Simulation summary

According to r2SCAN on HSE06 geometries, Mn on Si's site in Si2N2O (Cmc21) (charge +1, spin 1, about C1 symmetry, nucleus: Si with 1 O at 1.61 Å and 3 N at 1.71 to 1.76 Å, 3.12 Å from the atom with the most spin) has a net spin on the atom (in its Voronoi cell) of 0.010 electrons.

According to r2SCAN on HSE06 geometries, the sulfur–hydrogen complex (S_C–H_i) in cubic diamond (carbon) (charge 0, spin 1/2, about Cs symmetry, nucleus: C with 3 C at 1.47 to 1.55 Å and 1 S at 1.71 Å, 1.71 Å from the atom with the most spin, mean of 2 alike) has a net spin on the atom (in its Voronoi cell) of 0.073 electrons.

At the PBEsol on HSE06 geometries level, the platinum–sodium complex (Pt_Si–Na_i) in diamond cubic silicon (No. 227) (charge 0, spin 1/2, about C1 symmetry, nucleus: Pt with 4 Si at 2.32 to 2.38 Å and 1 Na at 2.67 Å, part of the defect and with the most spin) (remark: the ground state is unsure) shows a net spin on the atom (in its Voronoi cell) of 0.155 electrons.

According to DFT-HSE06, Ba on Hf's site next to a vacancy of O in monoclinic HfO2 (P21/c) (charge -3, spin 1/2, on the O site with 3 Hf at a mean 2.08 Å, about C1 symmetry, nucleus: Hf with 6 O at 2.02 to 2.32 Å, 3.25 Å from the atom with the most spin) has a net spin on the atom (in its Voronoi cell) of 0.037 electrons, a net p spin on the atom (in its PAW sphere) of 0.002 electrons and a net d spin on the atom (in its PAW sphere) of 0.008 electrons.

At the DD-PBE0 on HSE06 geometries level, Pd on Sn's site in rutile SnO2 (P42/mnm) (charge -1, spin 1/2, about C2h symmetry, nucleus: Sn with 6 O at 2.05 to 2.08 Å, 3.69 Å from the atom with the most spin, mean of 4 alike) shows a net spin on the atom (in its Voronoi cell) of 0.001 electrons.

According to r2SCAN on HSE06 geometries, an iron dopant on a silicon site (FeSi) in zinc-blende SiGe (an ordered alloy, charge 0, spin 2, about C3v symmetry, nucleus: Si with 4 Ge at 2.38 to 2.41 Å, 3.96 Å from the atom with the most spin, mean of 6 alike) (remark: a mean over unlike nuclei or directions) has a net spin on the atom (in its Voronoi cell) of 0.030 electrons.

According to r2SCAN on HSE06 geometries, Ta on Hf's site next to interstitial H in HfZrO4 (Pc) (polar orthorhombic phase, Hf and Zr in alternate (001) planes, charge -1, spin 1/2, about C1 symmetry, nucleus: Ta with 1 H at 1.82 Å and 7 O at 2.01 to 2.75 Å, part of the defect and with the most spin) has a net spin on the atom (in its Voronoi cell) of 0.633 electrons.

At the r2SCAN on HSE06 geometries level, an iridium dopant on a silicon site (IrSi) in 4H-silicon carbide (4H polytype, charge -2, spin 3/2, on the hexagonal site of Si, about C3v symmetry, nucleus: Si with 4 C at 1.83 to 1.90 Å, 3.09 Å from the atom with the most spin, mean of 3 alike) shows a net spin on the atom (in its Voronoi cell) of 0.025 electrons.

According to r2SCAN on HSE06 geometries, a manganese interstitial (Mn_i) in alpha-germanium (at the measured lattice, charge +2, spin 5/2, about Td symmetry, nucleus: Ge with 4 Ge at 2.45 to 2.53 Å and 1 Mn at 2.88 Å, 2.88 Å from the atom with the most spin, mean of 6 alike) has a net spin on the atom (in its Voronoi cell) of 0.032 electrons.

At the PBEsol on HSE06 geometries level, a cobalt dopant on a zirconium site (CoZr) in monoclinic zirconia (charge -1, spin 2, about C1 symmetry, nucleus: Co with 5 O at 1.89 to 2.30 Å, part of the defect and with the most spin) shows a net spin on the atom (in its Voronoi cell) of 2.936 electrons.

At the DD-PBE0 on HSE06 geometries level, the nitrogen–hydrogen complex (N_O–H_i) in hexagonal lanthanum oxide (No. 164) (charge +1, spin 1/2, on the O site with 6 La at a mean 2.73 Å, about C1 symmetry, nucleus: La with 6 O at 2.30 to 2.78 Å and 1 N at 2.78 Å, 2.78 Å from the atom with the most spin) (remark: this charge is never the stable one) shows a net spin on the atom (in its Voronoi cell) of 0.012 electrons.

According to DFT-HSE06, the oxygen–hydrogen complex (O_As–H_i) in zinc-blende gallium arsenide (No. 216) (charge +1, spin 1/2, about Cs symmetry, nucleus: Ga with 4 As at 2.45 to 2.46 Å, 3.95 Å from the atom with the most spin) (remark: this charge is never the stable one) has a net spin on the atom (in its Voronoi cell) of 0.022 electrons, a net s spin on the atom (in its PAW sphere) of 0.006 electrons, a net p spin on the atom (in its PAW sphere) of 0.011 electrons and a net d spin on the atom (in its PAW sphere) of 0.003 electrons.